Relaxed structures from a DFT study of the reaction Si2Cl6 → SiCl3* + SiCl3* (dissociative adsorption; SiCl3 = trichlorosilyl) on bare RuO2(110)

They can include metastable forms and reference structures, such as a clean host or a free molecule. Learned potentials proposed many of the starting structures, and made any amorphous part.

A slab (Cl6O72Ru36Si2, net moment 10.2 μB), relaxed in r2SCAN+rVV10 with the first 36 atoms held:
116
Lattice="11.253 0 0 -4.1649 10.4539 0 0 0 27.5" pbc="T T F"
O 0 0 6
O 8.683 1.742 6
O 6.114 3.484 6
O 3.544 5.227 6
O 0.975 6.969 6
O -1.594 8.711 6
O 2.367 0.725 7.229
Ru 4.341 0.871 7.229
Ru 9.967 0.871 7.229
O 6.316 1.017 7.229
O -0.202 2.467 7.229
Ru 1.772 2.613 7.229
Ru 7.398 2.613 7.229
O 3.746 2.759 7.229
O 8.481 4.21 7.229
Ru -0.797 4.356 7.229
Ru 4.829 4.356 7.229
O 1.177 4.501 7.229
O 5.911 5.952 7.229
Ru 2.26 6.098 7.229
Ru 7.886 6.098 7.229
O -1.392 6.244 7.229
O 3.342 7.694 7.229
Ru -0.31 7.84 7.229
Ru 5.316 7.84 7.229
O 7.29 7.986 7.229
O 0.773 9.436 7.229
Ru -2.879 9.582 7.229
Ru 2.747 9.582 7.229
O 4.721 9.728 7.229
O 0 0 8.457
O 8.683 1.742 8.457
O 6.114 3.484 8.457
O 3.544 5.227 8.457
O 0.975 6.969 8.457
O -1.594 8.711 8.457
O 4.339 0.873 9.108
O 1.775 2.612 9.108
O -0.796 4.354 9.102
O 7.885 6.099 9.1
O 5.317 7.84 9.1
O 2.745 9.584 9.102
Ru 5.621 0.004 10.33
Ru 3.057 1.742 10.341
Ru 0.493 3.481 10.33
Ru -2.083 5.227 10.321
Ru 6.601 6.969 10.326
Ru 4.032 8.711 10.321
Ru 0 0 10.416
O 1.975 0.145 10.383
O 6.709 1.597 10.379
Ru 8.684 1.742 10.415
O -0.595 1.887 10.379
O 4.14 3.339 10.384
Ru 6.114 3.485 10.416
O 8.088 3.63 10.377
O 1.571 5.081 10.379
Ru 3.544 5.227 10.417
O 5.519 5.373 10.381
O -1 6.823 10.377
Ru 0.975 6.969 10.415
O 2.949 7.115 10.377
O 7.684 8.565 10.38
Ru -1.595 8.711 10.417
O 0.379 8.857 10.379
O 5.114 10.308 10.377
O 4.344 0.87 11.58
O 1.771 2.616 11.58
O -0.799 4.356 11.554
O 7.885 6.098 11.565
O 5.317 7.84 11.565
O 2.748 9.581 11.554
O 8.684 1.743 12.342
O 6.119 3.487 12.342
O 3.544 5.233 12.342
O 0.975 6.969 12.341
O -1.594 8.705 12.342
O 7.083 10.452 12.341
Ru -0.807 4.361 13.403
Ru 7.884 6.1 13.417
Ru 5.318 7.838 13.417
Ru 2.756 9.576 13.403
Ru 4.344 0.869 13.455
Ru 1.77 2.615 13.455
O 2.377 0.739 13.565
O 6.32 0.989 13.581
O -0.207 2.495 13.584
O 3.738 2.745 13.574
O 8.489 4.229 13.62
O 1.149 4.495 13.581
O 5.923 5.969 13.619
O -1.408 6.228 13.617
O 3.357 7.709 13.62
O 7.279 7.969 13.62
O 0.8 9.442 13.585
O 4.712 9.708 13.617
Ru 9.969 0.875 13.659
Ru 7.398 2.607 13.659
Ru 4.826 4.35 13.651
Ru 2.253 6.095 13.659
Ru -0.305 7.841 13.659
Ru -2.876 9.589 13.652
O 0.005 0.009 14.776
O 8.683 1.74 14.78
O 6.107 3.47 14.776
O 3.533 5.214 14.773
O 0.973 6.969 14.783
O -1.588 8.719 14.774
Cl 4.433 0.734 16.044
Cl 1.611 2.649 16.043
Si 3.267 2.054 17.131
Cl 4.352 3.653 17.676
Cl -2.794 9.72 18.049
Si 2.407 0.787 18.884
Cl 3.946 0.087 20.008
Cl 1.192 1.962 20.01

A slab (Cl6O72Ru36Si2, net moment 10.2 μB), relaxed in r2SCAN+rVV10 with the first 36 atoms held:
116
Lattice="11.253 0 0 -4.1649 10.4539 0 0 0 27.5" pbc="T T F"
O 0 0 6
O 8.683 1.742 6
O 6.114 3.484 6
O 3.544 5.227 6
O 0.975 6.969 6
O -1.594 8.711 6
O 2.367 0.725 7.229
Ru 4.341 0.871 7.229
Ru 9.967 0.871 7.229
O 6.316 1.017 7.229
O -0.202 2.467 7.229
Ru 1.772 2.613 7.229
Ru 7.398 2.613 7.229
O 3.746 2.759 7.229
O 8.481 4.21 7.229
Ru -0.797 4.356 7.229
Ru 4.829 4.356 7.229
O 1.177 4.501 7.229
O 5.911 5.952 7.229
Ru 2.26 6.098 7.229
Ru 7.886 6.098 7.229
O -1.392 6.244 7.229
O 3.342 7.694 7.229
Ru -0.31 7.84 7.229
Ru 5.316 7.84 7.229
O 7.29 7.986 7.229
O 0.773 9.436 7.229
Ru -2.879 9.582 7.229
Ru 2.747 9.582 7.229
O 4.721 9.728 7.229
O 0 0 8.457
O 8.683 1.742 8.457
O 6.114 3.484 8.457
O 3.544 5.227 8.457
O 0.975 6.969 8.457
O -1.594 8.711 8.457
O 4.339 0.873 9.108
O 1.775 2.612 9.108
O -0.796 4.354 9.102
O 7.885 6.099 9.1
O 5.317 7.84 9.1
O 2.745 9.584 9.102
Ru 5.621 0.004 10.331
Ru 3.057 1.743 10.342
Ru 0.493 3.48 10.331
Ru -2.083 5.227 10.32
Ru 6.601 6.969 10.326
Ru 4.032 8.711 10.321
Ru 0 0 10.416
O 1.975 0.145 10.383
O 6.709 1.597 10.38
Ru 8.684 1.742 10.415
O -0.595 1.887 10.379
O 4.14 3.339 10.384
Ru 6.115 3.485 10.417
O 8.088 3.63 10.377
O 1.571 5.081 10.379
Ru 3.544 5.228 10.417
O 5.519 5.373 10.381
O -1 6.823 10.377
Ru 0.975 6.969 10.415
O 2.949 7.115 10.377
O 7.684 8.565 10.381
Ru -1.595 8.711 10.416
O 0.379 8.857 10.379
O 5.114 10.308 10.377
O 4.344 0.87 11.581
O 1.77 2.615 11.581
O -0.799 4.356 11.554
O 7.885 6.098 11.565
O 5.317 7.84 11.565
O 2.748 9.581 11.554
O 8.684 1.743 12.341
O 6.12 3.487 12.342
O 3.543 5.234 12.342
O 0.975 6.97 12.341
O -1.594 8.705 12.341
O 7.083 10.452 12.342
Ru -0.807 4.362 13.403
Ru 7.883 6.1 13.417
Ru 5.319 7.839 13.417
Ru 2.756 9.577 13.404
Ru 4.345 0.871 13.456
Ru 1.77 2.615 13.456
O 2.377 0.739 13.566
O 6.321 0.989 13.58
O -0.207 2.495 13.584
O 3.738 2.746 13.574
O 8.489 4.23 13.621
Ru 4.826 4.351 13.649
O 1.149 4.495 13.582
O 5.923 5.969 13.618
O -1.408 6.228 13.617
O 3.357 7.709 13.621
O 7.279 7.969 13.621
O 0.8 9.444 13.587
O 4.713 9.709 13.617
Ru 9.968 0.876 13.658
Ru 7.399 2.607 13.659
Ru 2.253 6.095 13.66
Ru -0.306 7.842 13.659
Ru -2.875 9.589 13.652
O 0.005 0.009 14.774
O 8.682 1.741 14.782
O 6.106 3.469 14.773
O 3.532 5.215 14.774
O 0.973 6.968 14.783
O -1.588 8.718 14.775
Cl 4.438 0.746 16.049
Cl 1.608 2.647 16.041
Si 3.27 2.068 17.131
Cl 4.348 3.673 17.668
Cl -2.754 9.719 18.047
Si 2.402 0.812 18.889
Cl 1.143 1.979 19.972
Cl 3.926 0.152 20.058

A slab (Cl6O72Ru36Si2, net moment 10.2 μB), relaxed in r2SCAN+rVV10 with the first 36 atoms held:
116
Lattice="11.253 0 0 -4.1649 10.4539 0 0 0 27.5" pbc="T T F"
O 0 0 6
O 8.683 1.742 6
O 6.114 3.484 6
O 3.544 5.227 6
O 0.975 6.969 6
O -1.594 8.711 6
O 2.367 0.725 7.229
Ru 4.341 0.871 7.229
Ru 9.967 0.871 7.229
O 6.316 1.017 7.229
O -0.202 2.467 7.229
Ru 1.772 2.613 7.229
Ru 7.398 2.613 7.229
O 3.746 2.759 7.229
O 8.481 4.21 7.229
Ru -0.797 4.356 7.229
Ru 4.829 4.356 7.229
O 1.177 4.501 7.229
O 5.911 5.952 7.229
Ru 2.26 6.098 7.229
Ru 7.886 6.098 7.229
O -1.392 6.244 7.229
O 3.342 7.694 7.229
Ru -0.31 7.84 7.229
Ru 5.316 7.84 7.229
O 7.29 7.986 7.229
O 0.773 9.436 7.229
Ru -2.879 9.582 7.229
Ru 2.747 9.582 7.229
O 4.721 9.728 7.229
O 0 0 8.457
O 8.683 1.742 8.457
O 6.114 3.484 8.457
O 3.544 5.227 8.457
O 0.975 6.969 8.457
O -1.594 8.711 8.457
O 4.341 0.871 9.099
O 1.773 2.613 9.099
O -0.802 4.358 9.103
O 7.882 6.1 9.109
O 5.32 7.838 9.11
O 2.751 9.58 9.103
Ru 5.627 0 10.32
Ru 3.057 1.742 10.325
Ru 0.487 3.484 10.32
Ru 9.164 5.231 10.334
Ru 6.601 6.969 10.347
Ru 4.039 8.707 10.334
Ru 0 0 10.416
O 1.975 0.146 10.379
O 6.709 1.597 10.377
Ru 8.683 1.742 10.415
O -0.595 1.888 10.377
O 4.14 3.338 10.379
Ru 6.114 3.484 10.417
O 8.087 3.631 10.381
O 1.57 5.081 10.376
Ru 3.544 5.226 10.415
O 5.518 5.372 10.384
O -1.001 6.824 10.379
Ru 0.975 6.969 10.411
O 2.95 7.114 10.379
O 7.684 8.566 10.384
Ru -1.595 8.712 10.415
O 0.379 8.857 10.376
O 5.115 10.308 10.38
O 4.341 0.871 11.563
O 1.773 2.613 11.564
O -0.796 4.352 11.552
O 7.88 6.1 11.591
O 5.322 7.839 11.591
O 2.745 9.586 11.552
O -0.001 0.002 12.342
O 8.684 1.743 12.341
O 6.115 3.483 12.342
O 3.545 5.225 12.339
O 0.975 6.969 12.333
O -1.595 8.714 12.339
Ru 4.339 0.873 13.415
Ru 1.775 2.611 13.416
Ru -0.785 4.348 13.4
Ru 2.735 9.59 13.4
Ru 7.895 6.099 13.466
Ru 5.308 7.839 13.466
O 2.379 0.742 13.616
O 6.3 1.003 13.619
O -0.186 2.481 13.619
O 3.736 2.743 13.616
O 8.511 4.217 13.578
O 1.17 4.482 13.615
O 5.926 5.969 13.609
Ru 2.259 6.105 13.649
O -1.384 6.217 13.556
O 3.333 7.721 13.556
Ru -0.309 7.833 13.649
O 7.277 7.969 13.608
O 0.78 9.457 13.615
O 4.691 9.722 13.578
Ru 9.963 0.868 13.659
Ru 7.404 2.617 13.659
Ru 4.836 4.362 13.654
Ru -2.886 9.576 13.654
O 8.683 1.742 14.779
O 6.124 3.493 14.777
O 3.543 5.241 14.764
O 0.975 6.97 14.774
O -1.594 8.697 14.764
O 7.079 10.446 14.777
Cl 8.307 5.771 16.112
Cl 4.896 8.169 16.111
Cl 4.696 5.135 17.621
Cl -2.746 8.806 17.621
Si 7.759 6.943 17.732
Si 5.443 6.999 17.731
Cl 8.451 5.971 19.373
Cl 4.751 7.97 19.371

A slab (Cl6O72Ru36Si2, net moment 10.2 μB), relaxed in r2SCAN+rVV10 with the first 36 atoms held:
116
Lattice="11.253 0 0 -4.1649 10.4539 0 0 0 27.5" pbc="T T F"
O 0 0 6
O 8.683 1.742 6
O 6.114 3.484 6
O 3.544 5.227 6
O 0.975 6.969 6
O -1.594 8.711 6
O 2.367 0.725 7.229
Ru 4.341 0.871 7.229
Ru 9.968 0.871 7.229
O 6.316 1.017 7.229
O -0.202 2.468 7.229
Ru 1.772 2.613 7.229
Ru 7.398 2.613 7.229
O 3.746 2.759 7.229
O 8.481 4.21 7.229
Ru -0.797 4.356 7.229
Ru 4.829 4.356 7.229
O 1.177 4.501 7.229
O 5.911 5.952 7.229
Ru 2.26 6.098 7.229
Ru 7.886 6.098 7.229
O -1.392 6.244 7.229
O 3.342 7.694 7.229
Ru -0.31 7.84 7.229
Ru 5.316 7.84 7.229
O 7.29 7.986 7.229
O 0.773 9.436 7.229
Ru -2.879 9.582 7.229
Ru 2.747 9.582 7.229
O 4.721 9.728 7.229
O 0 0 8.457
O 8.683 1.742 8.457
O 6.114 3.484 8.457
O 3.544 5.227 8.457
O 0.975 6.969 8.457
O -1.594 8.711 8.457
O 4.339 0.872 9.108
O 1.775 2.611 9.108
O -0.796 4.354 9.103
O 7.885 6.099 9.1
O 5.317 7.839 9.1
O 2.745 9.583 9.103
Ru 5.621 0.003 10.331
Ru 3.057 1.742 10.342
Ru 0.493 3.48 10.331
Ru -2.083 5.227 10.321
Ru 6.601 6.969 10.326
Ru 4.032 8.711 10.321
Ru 0 -0.001 10.416
O 1.974 0.145 10.383
O 6.709 1.597 10.379
Ru 8.683 1.742 10.415
O -0.595 1.887 10.379
O 4.14 3.339 10.383
Ru 6.114 3.485 10.416
O 8.088 3.63 10.377
O 1.571 5.081 10.379
Ru 3.544 5.227 10.417
O 5.519 5.373 10.381
O -1 6.823 10.377
Ru 0.975 6.969 10.415
O 2.949 7.115 10.377
O 7.684 8.565 10.38
Ru -1.595 8.71 10.417
O 0.379 8.857 10.38
O 5.114 10.308 10.377
O 4.343 0.868 11.581
O 1.77 2.614 11.581
O -0.799 4.357 11.554
O 7.885 6.098 11.566
O 5.317 7.84 11.566
O 2.749 9.582 11.554
O 8.683 1.742 12.342
O 6.119 3.486 12.341
O 3.544 5.233 12.342
O 0.974 6.968 12.341
O -1.595 8.705 12.342
O 7.083 10.451 12.342
Ru -0.807 4.361 13.403
Ru 7.884 6.1 13.418
Ru 5.319 7.838 13.418
Ru 2.756 9.577 13.404
Ru 4.344 0.869 13.455
Ru 1.77 2.615 13.456
O 2.376 0.739 13.575
O 6.321 0.989 13.585
O -0.206 2.495 13.581
O 3.737 2.745 13.565
O 8.49 4.23 13.617
O 1.149 4.495 13.585
O 5.923 5.969 13.62
O -1.407 6.229 13.62
O 3.357 7.71 13.617
O 7.279 7.969 13.618
O 0.8 9.443 13.581
O 4.713 9.709 13.621
Ru 9.969 0.877 13.66
Ru 7.398 2.609 13.659
Ru 4.825 4.349 13.653
Ru 2.254 6.096 13.659
Ru -0.303 7.843 13.66
Ru -2.877 9.587 13.65
O 0.007 0.015 14.775
O 8.684 1.743 14.78
O 6.11 3.475 14.776
O 3.537 5.218 14.773
O 0.976 6.97 14.784
O -1.584 8.723 14.773
Cl 4.503 0.836 16.044
Cl 1.68 2.749 16.044
Si 2.845 1.429 17.131
Cl -2.404 10.282 17.673
Cl 4.731 4.221 18.054
Si 3.705 2.693 18.887
Cl 4.93 1.519 20.003
Cl 2.167 3.381 20.02

A slab (Cl6O72Ru36Si2, net moment 8.1 μB), relaxed in r2SCAN+rVV10 with the first 36 atoms held:
116
Lattice="11.253 0 0 -4.1649 10.4539 0 0 0 27.5" pbc="T T F"
O 0 0 6
O 8.683 1.742 6
O 6.114 3.484 6
O 3.544 5.227 6
O 0.975 6.969 6
O -1.594 8.711 6
O 2.367 0.725 7.229
Ru 4.341 0.871 7.229
Ru 9.967 0.871 7.229
O 6.316 1.017 7.229
O -0.202 2.467 7.229
Ru 1.772 2.613 7.229
Ru 7.398 2.613 7.229
O 3.746 2.759 7.229
O 8.481 4.21 7.229
Ru -0.797 4.356 7.229
Ru 4.829 4.356 7.229
O 1.177 4.501 7.229
O 5.911 5.952 7.229
Ru 2.26 6.098 7.229
Ru 7.886 6.098 7.229
O -1.392 6.244 7.229
O 3.342 7.694 7.229
Ru -0.31 7.84 7.229
Ru 5.316 7.84 7.229
O 7.29 7.986 7.229
O 0.773 9.436 7.229
Ru -2.879 9.582 7.229
Ru 2.747 9.582 7.229
O 4.721 9.728 7.229
O 0 0 8.457
O 8.683 1.742 8.457
O 6.114 3.484 8.457
O 3.544 5.227 8.457
O 0.975 6.969 8.457
O -1.594 8.711 8.457
O 4.337 0.874 9.106
O 1.767 2.615 9.112
O -0.796 4.358 9.118
O 7.896 6.099 9.114
O 5.327 7.846 9.105
O 2.75 9.589 9.099
Ru 5.627 0.005 10.32
Ru 3.044 1.751 10.345
Ru 6.616 6.968 10.338
Ru 4.032 8.712 10.325
Ru 0.003 0 10.409
O 1.977 0.145 10.4
O 6.704 1.604 10.388
Ru 8.681 1.747 10.413
O -0.596 1.89 10.377
O 4.138 3.338 10.377
Ru 0.487 3.485 10.355
Ru 6.111 3.493 10.419
O 8.088 3.635 10.383
O 1.569 5.082 10.382
Ru -2.075 5.224 10.359
Ru 3.548 5.224 10.382
O 5.526 5.377 10.356
O -1 6.821 10.388
Ru 0.968 6.973 10.385
O 2.949 7.116 10.367
O 7.695 8.565 10.409
Ru -1.582 8.708 10.44
O 0.383 8.863 10.363
O 5.113 10.31 10.383
O 4.341 0.858 11.56
O 1.769 2.621 11.606
O -0.786 4.355 11.612
O 7.876 6.085 11.598
O 5.315 7.841 11.556
O 2.744 9.586 11.568
O -0.008 0.031 12.336
O 8.672 1.771 12.328
O 3.584 5.233 12.283
O 0.976 7.008 12.31
O 6.114 3.52 12.371
O -1.542 8.698 12.4
Ru 4.364 0.849 13.414
Ru 2.363 6.202 13.443
Ru 5.336 7.871 13.409
Ru 2.745 9.625 13.423
Ru 1.799 2.568 13.517
O 3.779 2.714 13.523
Ru -0.813 4.354 13.526
Ru 7.871 6.12 13.49
O -1.404 6.241 13.54
O 3.381 7.765 13.544
O 7.278 8.016 13.525
O 2.395 0.698 13.564
O 6.31 1.021 13.625
O -0.182 2.49 13.587
O 8.491 4.243 13.601
Ru 4.822 4.335 13.625
O 5.877 5.983 13.638
Ru -0.284 7.778 13.623
Ru -2.922 9.617 13.582
O 4.704 9.74 13.605
Ru 9.949 0.92 13.667
Ru 7.411 2.64 13.682
O 0.788 9.407 13.711
O 1.223 4.512 13.789
O 11.199 0.05 14.734
O 8.685 1.765 14.811
O 6.14 3.487 14.773
O 3.269 5.202 14.899
O 1.124 6.643 14.93
O -1.673 8.649 14.975
Si 1.624 5.059 15.542
Cl 1.984 2.728 15.885
Cl -0.605 4.48 15.916
Cl 7.863 6.39 16.049
Si -2.186 8.099 16.398
Cl -3.366 9.395 17.378
Cl 2.018 5.48 17.531
Cl -0.659 7.559 17.573

A slab (Cl6O72Ru36Si2, net moment 8.4 μB), relaxed in r2SCAN+rVV10 with the first 36 atoms held:
116
Lattice="11.253 0 0 -4.1649 10.4539 0 0 0 27.5" pbc="T T F"
O 0 0 6
O 8.683 1.742 6
O 6.114 3.484 6
O 3.544 5.227 6
O 0.975 6.969 6
O -1.594 8.711 6
O 2.367 0.725 7.229
Ru 4.341 0.871 7.229
Ru 9.967 0.871 7.229
O 6.316 1.017 7.229
O -0.202 2.467 7.229
Ru 1.772 2.613 7.229
Ru 7.398 2.613 7.229
O 3.746 2.759 7.229
O 8.481 4.21 7.229
Ru -0.797 4.356 7.229
Ru 4.829 4.356 7.229
O 1.177 4.501 7.229
O 5.911 5.952 7.229
Ru 2.26 6.098 7.229
Ru 7.886 6.098 7.229
O -1.392 6.244 7.229
O 3.342 7.694 7.229
Ru -0.31 7.84 7.229
Ru 5.316 7.84 7.229
O 7.29 7.986 7.229
O 0.773 9.436 7.229
Ru -2.879 9.582 7.229
Ru 2.747 9.582 7.229
O 4.721 9.728 7.229
O 0 0 8.457
O 8.683 1.742 8.457
O 6.114 3.484 8.457
O 3.544 5.227 8.457
O 0.975 6.969 8.457
O -1.594 8.711 8.457
O 4.335 0.868 9.105
O 1.769 2.609 9.106
O -0.797 4.348 9.105
O 7.879 6.095 9.105
O 5.314 7.836 9.106
O 2.747 9.575 9.105
Ru 3.047 1.744 10.339
Ru 0.493 3.476 10.339
Ru 9.169 5.224 10.32
Ru 6.591 6.971 10.339
Ru 4.037 8.703 10.339
Ru 1.46 10.451 10.32
O 1.97 0.144 10.391
O 6.707 1.593 10.37
Ru 8.683 1.736 10.406
O -0.595 1.884 10.391
O 4.134 3.336 10.38
Ru 6.108 3.482 10.407
O 8.085 3.626 10.384
O 1.569 5.075 10.38
Ru 3.542 5.223 10.435
O 5.514 5.372 10.391
O -1.002 6.82 10.37
Ru 0.975 6.962 10.407
O 2.95 7.11 10.391
O 7.678 8.563 10.38
Ru -1.601 8.708 10.406
O 0.377 8.853 10.384
O 5.113 10.302 10.38
Ru 7.085 10.45 10.435
O 4.342 0.873 11.56
O 1.776 2.618 11.594
O -0.796 4.357 11.56
O 7.886 6.1 11.56
O 5.32 7.846 11.594
O 2.748 9.584 11.56
O 8.661 1.725 12.332
O 6.106 3.457 12.332
O 0.952 6.952 12.332
O -1.602 8.684 12.332
O 3.533 5.21 12.363
O 7.077 10.437 12.363
Ru 4.338 0.859 13.411
Ru -0.807 4.348 13.411
Ru 7.882 6.086 13.411
Ru 2.737 9.574 13.411
O 2.378 0.701 13.546
O -0.229 2.468 13.546
Ru 1.758 2.592 13.482
O 5.921 5.928 13.546
O 3.316 7.694 13.546
Ru 5.302 7.819 13.482
Ru 9.91 0.891 13.58
O 6.296 0.986 13.633
O 3.74 2.736 13.605
O 8.488 4.219 13.611
Ru 4.869 4.308 13.58
O 1.158 4.487 13.604
Ru 2.201 6.118 13.58
O -1.414 6.214 13.634
O 7.285 7.962 13.605
O 0.778 9.446 13.612
Ru -2.84 9.535 13.58
O 4.701 9.715 13.605
Ru 7.392 2.602 13.704
Ru -0.319 7.83 13.704
O 8.633 1.77 14.803
O 6.157 3.446 14.801
O 0.923 6.995 14.801
O -1.55 8.675 14.803
O 0.035 0.051 14.974
O 3.579 5.278 14.974
Cl 1.645 2.426 16.039
Cl 5.19 7.653 16.038
Si 0.469 0.691 16.374
Si 4.013 5.919 16.374
Cl 10.152 1.31 17.47
Cl 5.169 4.689 17.47
Cl 2.443 6.539 17.469
Cl -2.539 9.916 17.47

A slab (Cl6O72Ru36Si2, net moment 8.7 μB), relaxed in r2SCAN+rVV10 with the first 36 atoms held:
116
Lattice="11.253 0 0 -4.1649 10.4539 0 0 0 27.5" pbc="T T F"
O 0 0 6
O 8.683 1.742 6
O 6.114 3.484 6
O 3.544 5.227 6
O 0.975 6.969 6
O -1.594 8.711 6
O 2.367 0.725 7.229
Ru 4.341 0.871 7.229
Ru 9.968 0.871 7.229
O 6.316 1.017 7.229
O -0.202 2.468 7.229
Ru 1.772 2.613 7.229
Ru 7.398 2.613 7.229
O 3.746 2.759 7.229
O 8.481 4.21 7.229
Ru -0.797 4.356 7.229
Ru 4.829 4.356 7.229
O 1.177 4.501 7.229
O 5.911 5.952 7.229
Ru 2.26 6.098 7.229
Ru 7.886 6.098 7.229
O -1.392 6.244 7.229
O 3.342 7.694 7.229
Ru -0.31 7.84 7.229
Ru 5.316 7.84 7.229
O 7.29 7.986 7.229
O 0.773 9.436 7.229
Ru -2.879 9.582 7.229
Ru 2.747 9.582 7.229
O 4.721 9.728 7.229
O 0 0 8.457
O 8.683 1.742 8.457
O 6.114 3.484 8.457
O 3.544 5.227 8.457
O 0.975 6.969 8.457
O -1.594 8.711 8.457
O 4.34 0.871 9.101
O 1.774 2.613 9.101
O -0.797 4.362 9.106
O 7.883 6.1 9.111
O 5.319 7.838 9.111
O 2.746 9.576 9.106
Ru 5.625 0 10.324
Ru 3.057 1.742 10.329
Ru 0.489 3.484 10.324
Ru 9.164 5.233 10.337
Ru 6.601 6.969 10.349
Ru 4.038 8.705 10.337
Ru 0.001 0 10.406
O 1.973 0.148 10.381
O 6.708 1.596 10.373
Ru 8.683 1.742 10.406
O -0.594 1.888 10.372
O 4.141 3.336 10.381
Ru 6.113 3.484 10.406
O 8.088 3.631 10.376
O 1.572 5.081 10.387
Ru 3.546 5.224 10.424
O 5.52 5.372 10.384
O -1.001 6.827 10.388
Ru 0.975 6.969 10.403
O 2.951 7.111 10.388
O 7.682 8.566 10.384
Ru -1.597 8.713 10.424
O 0.377 8.857 10.388
O 5.115 10.307 10.376
O 4.341 0.872 11.571
O 1.773 2.612 11.571
O -0.793 4.354 11.557
O 7.88 6.093 11.589
O 5.322 7.845 11.589
O 2.742 9.584 11.557
O 11.241 0.016 12.342
O 8.684 1.742 12.322
O 6.126 3.469 12.343
O 3.553 5.217 12.343
O -1.604 8.721 12.343
O 0.975 6.969 12.363
Ru 4.339 0.878 13.424
Ru 1.775 2.606 13.424
Ru -0.778 4.354 13.408
Ru 2.727 9.584 13.408
Ru 7.901 6.102 13.475
O -1.376 6.229 13.535
O 3.325 7.709 13.535
Ru 5.301 7.836 13.475
O 2.368 0.727 13.624
O 6.302 0.998 13.625
O -0.188 2.486 13.625
O 3.746 2.757 13.624
O 8.524 4.223 13.594
Ru 4.886 4.335 13.586
O 1.189 4.483 13.622
O 5.929 5.95 13.565
Ru 2.25 6.114 13.603
Ru -0.3 7.824 13.603
O 7.273 7.988 13.565
O 0.76 9.455 13.622
Ru -2.937 9.603 13.586
O 4.678 9.715 13.594
Ru 9.937 0.879 13.67
Ru 7.429 2.606 13.67
O 0.975 6.969 14.716
O 11.179 0.018 14.761
O 8.683 1.742 14.817
O 6.189 3.467 14.762
O 3.595 5.275 15
O -1.646 8.663 15
Cl 8.159 6.2 16.05
Cl 5.044 7.738 16.05
Si 4.051 5.913 16.395
Si -2.102 8.025 16.395
Cl 5.308 4.723 17.421
Cl -3.358 9.215 17.421
Cl 2.492 6.373 17.58
Cl -0.542 7.565 17.579
